Calculations on PdTeCl₂ [P-1] with r²SCAN+rVV10 yield a hole density of states mass of 3.9 m_e, an effective density of valence states at 300 K of 1.9e+20 per cm³ and a distance to the next valence band of 0.05 eV.